DFT results

r2SCAN gives Ni impurity at the Σ5 (310)[001] symmetric tilt grain boundary in face-centered cubic Ag (one impurity atom per 1.07 nm²) (remark: not checked against measurements) an energy change on moving the solute from a substitutional site in bulk Ag to the free-surface site where cleavage leaves it of 0.35 eV.